According to HSE06 + spin-orbit coupling, n-type carriers in Mg$_2$ZnP$_2$ [P3m1, #156] has a Seebeck coefficient at 900 K (doping 1e+18 per cm³) of -647 μV/K, a Seebeck coefficient at 900 K (doping 1e+19 per cm³) of -449 μV/K, a Seebeck coefficient at 900 K (doping 1e+20 per cm³) of -259 μV/K and a Seebeck coefficient at 900 K (doping 1e+21 per cm³) of -108 μV/K.

According to DFT (r2SCAN), Mg$_6$SnO$_8$ [Fm-3m, #225] (600 K) has a frequency below which heat is carried in 100 nm grains (50%) of 117 cm-1 and a frequency below which heat is carried in 100 nm grains (90%) of 340 cm-1.

At the HSE06 + spin-orbit coupling level, p-type carriers in LaWBO$_6$ [P2$_1$, #4] shows a highest power factor over relaxation time (300 K) of 19 ×10¹⁰ W/(m K² s), a highest power factor over relaxation time (600 K) of 36 ×10¹⁰ W/(m K² s) and a highest power factor over relaxation time (900 K) of 43 ×10¹⁰ W/(m K² s).

At the r2SCAN + spin-orbit coupling level, p-type carriers in cementite-type Pd$_3$Si (remark: The undoped crystal's own electrons and holes change the coefficient by 10 μV/K or more up to 10²¹ per cm³ at 300 K, up to 10²¹ at 600 K and up to 10²¹ at 900 K, and the second set's often at heavier doping and lower temperature too. Those values, of which some even have their sign reversed, hang on the overlap, and on giving electrons and holes the same relaxation time) shows a highest power factor over relaxation time (300 K) of 0.39 ×10¹⁰ W/(m K² s), a highest power factor over relaxation time (600 K) of 1.9 ×10¹⁰ W/(m K² s) and a highest power factor over relaxation time (900 K) of 3.5 ×10¹⁰ W/(m K² s).

According to DFT (r2SCAN), lithium strontium orthosilicate [P3$_1$21, #152] has a static permittivity of 8.

At the r2SCAN+rVV10 level, ZnSnSb2 [I-42d] shows a nearest neighbours (Zn–Sb) of 2.63 Å and a nearest neighbours (Sn–Sb) of 2.82 Å.

At the DFT (r2SCAN) level, MgCr$_5$S$_8$ [I-4m2, #119] (300 K) shows a lattice thermal conductivity (a) of 13 W/(m K), a lattice thermal conductivity (b) of 13 W/(m K) and a lattice thermal conductivity (c) of 10 W/(m K).

At the DFT (r2SCAN) level, KPrF$_4$ [Pnma, #62] (remark: 4f levels left out) shows a computed least direct gap of 8.15 eV.

At the r2SCAN+rVV10 level, Ba$_3$V$_2$S$_8$ [R-3m, #166] shows an energy above hull of 0.0 meV/atom, a cohesive energy of 4.88 eV/atom and a density of 3.82 g/cm³.

At the HSE06 + spin-orbit coupling level, BaPb [Cmcm, #63] shows a undoped conductivity over relaxation time (c, 300 K) of 140 ×10¹⁸ per Ω m s, a undoped conductivity over relaxation time (c, 600 K) of 140 ×10¹⁸ per Ω m s and a undoped conductivity over relaxation time (c, 900 K) of 140 ×10¹⁸ per Ω m s.

At the r2SCAN + spin-orbit coupling level, HgSbAs [R3m] (remark: The undoped crystal's own electrons and holes change the coefficient by 10 μV/K or more up to 10²¹ per cm³ at 300 K, up to 10²¹ at 600 K and up to 10²¹ at 900 K, and the second set's often at heavier doping and lower temperature too. Those values, of which some even have their sign reversed, hang on the overlap, and on giving electrons and holes the same relaxation time. r2SCAN can close a real gap. HSE06 gives these bands no gap) shows a undoped conductivity over relaxation time (a, 300 K) of 120 ×10¹⁸ per Ω m s, a undoped conductivity over relaxation time (a, 600 K) of 120 ×10¹⁸ per Ω m s, a undoped conductivity over relaxation time (a, 900 K) of 120 ×10¹⁸ per Ω m s, a undoped conductivity over relaxation time (c, 300 K) of 160 ×10¹⁸ per Ω m s, a undoped conductivity over relaxation time (c, 600 K) of 170 ×10¹⁸ per Ω m s and a undoped conductivity over relaxation time (c, 900 K) of 170 ×10¹⁸ per Ω m s.

According to r2SCAN+rVV10, ZnIn$_2$Te$_2$S$_2$ [P1, #1] (300 K) has a lattice thermal conductivity (a) of 4.3 W/(m K), a lattice thermal conductivity (b) of 5.5 W/(m K) and a lattice thermal conductivity (c) of 6.2 W/(m K).

At the DFT (PBEsol) level, uranium monobismuthide [R-3m, #166] shows a resistivity at 300 K (a) of 34 μΩ cm and a resistivity at 300 K (c) of 36 μΩ cm.

According to r2SCAN+rVV10, IrSF [R3m] (at 300 K) has a lattice thermal conductivity (a) of 46 W/(m K), a lattice thermal conductivity (b) of 46 W/(m K) and a lattice thermal conductivity (c) of 2.6 W/(m K).

According to DFT (r2SCAN), orthorhombic potassium rhodanide has a rms displacement at 298 K (N, a) of 0.165 Å, a rms displacement at 298 K (N, b) of 0.163 Å, a rms displacement at 298 K (N, c) of 0.207 Å, a rms displacement at 298 K (S, a) of 0.158 Å, a rms displacement at 298 K (S, b) of 0.153 Å and a rms displacement at 298 K (S, c) of 0.197 Å.

According to r2SCAN+U, double perovskite Nd$_2$NiMnO$_6$ (600 K) has a lattice thermal conductivity (a) of 3.3 W/(m K), a lattice thermal conductivity (b) of 2.7 W/(m K) and a lattice thermal conductivity (c) of 3.3 W/(m K).

According to DFT (r2SCAN), KNOF$_2$ [Pnma, #62] has a vibrational free energy (50 K) of 60 meV/atom, a vibrational free energy (100 K) of 57 meV/atom, a vibrational free energy (200 K) of 40 meV/atom, a vibrational free energy (298 K) of 13 meV/atom, a vibrational free energy (600 K) of -107 meV/atom and a vibrational free energy (1000 K) of -321 meV/atom.

At the HSE06 + spin-orbit coupling level, electrons in BiScO3 [C2/c] shows a Seebeck coefficient at 300 K (doping 1e+18 per cm³) of -430 μV/K, a Seebeck coefficient at 300 K (doping 1e+19 per cm³) of -238 μV/K, a Seebeck coefficient at 300 K (doping 1e+20 per cm³) of -84 μV/K and a Seebeck coefficient at 300 K (doping 1e+21 per cm³) of -29 μV/K.

According to DFT (r2SCAN), calcium ferrite-type magnesium aluminum oxide [Pnma, #62] (300 K) has a frequency below which heat is carried (50%) of 142 cm-1 and a frequency below which heat is carried (90%) of 384 cm-1.

At the DFT (r2SCAN) level, Ca$_3$Ga$_2$Sn$_2$SiO$_{12}$ [I4$_1$/acd, #142] shows a rms displacement along one axis at 0 K (Ca) of 0.046 Å, a rms displacement along one axis at 0 K (Ga) of 0.036 Å, a rms displacement along one axis at 0 K (Sn) of 0.030 Å, a rms displacement along one axis at 0 K (Si) of 0.039 Å and a rms displacement along one axis at 0 K (O) of 0.054 Å.

According to DFT (r2SCAN), Mg$_2$Sn$_3$O$_8$ [P6$_3$mc, #186] has a nearest neighbours (Mg–O) of 2.02 Å and a nearest neighbours (Sn–O) of 2.04 Å.

According to r2SCAN + spin-orbit coupling, rock-salt calcium telluride [Fm-3m, #225] has a undoped Seebeck coefficient (900 K) of -211 μV/K.

At the r2SCAN+rVV10 level, LiI [Fm-3m] shows a rms displacement along one axis at 298 K (Li) of 0.204 Å and a rms displacement along one axis at 298 K (I) of 0.135 Å.

At the r2SCAN+rVV10 level, 3R-NbS2 [R3m] shows a mean on site force constant (Nb) of 262 N/m and a mean on site force constant (S) of 160 N/m.

According to DFT (r2SCAN), Ir4Si5 [P21/m] has a highest phonon energy of 63 meV.

At the r2SCAN+rVV10 level, ScInSe$_2$ [R-3m, #166] shows a mean on site force constant (Sc) of 107 N/m, a mean on site force constant (In) of 21 N/m and a mean on site force constant (Se) of 84 N/m.

According to r2SCAN + spin-orbit coupling, p-type carriers in Mg$_2$PdO$_4$ [Cmmm, #65] has a Seebeck coefficient at 900 K (doping 1e+18 per cm³) of 748 μV/K, a Seebeck coefficient at 900 K (doping 1e+19 per cm³) of 550 μV/K, a Seebeck coefficient at 900 K (doping 1e+20 per cm³) of 354 μV/K and a Seebeck coefficient at 900 K (doping 1e+21 per cm³) of 178 μV/K.

At the DFT (r2SCAN) level, Cu$_2$MgSiTeSe$_3$ [Cm, #8] (remark: signs depend on the cell's orientation) shows a Pockels coefficient (r51) of -2.84 pm/V, a Pockels coefficient (r13) of -2.43 pm/V, a Pockels coefficient (r42) of 1.46 pm/V, a Pockels coefficient (r23) of 1.27 pm/V, a Pockels coefficient (r53) of -1.12 pm/V and a Pockels coefficient (r31) of -0.95 pm/V.

According to HSE06 + spin-orbit coupling, SrSn$_4$Te$_5$ [Immm, #71] has a undoped Seebeck coefficient (300 K) of 144 μV/K, a undoped Seebeck coefficient (600 K) of 54 μV/K and a undoped Seebeck coefficient (900 K) of 18 μV/K.

At the DFT (r2SCAN) level, BeP2N4 [R-3] (at 600 K) shows a frequency below which heat is carried (50%) of 129 cm-1 and a frequency below which heat is carried (90%) of 294 cm-1.

At the DFT (r2SCAN) level, tin tetraborate [Pmn2$_1$, #31] shows a powder d of 1.81 pm/V, a largest d with pump and harmonic polarised alike of 2.20 pm/V and a Miller ratio of 0.087 pm/V.

At the r2SCAN and r2SCAN+rVV10 level, tungsten disulphide [P-6m2, #187] shows a largest Pockels coefficient of 0.17 pm/V, a largest n3r of 7.72 pm/V and a largest n3r over the permittivity along the field of 0.62 pm/V.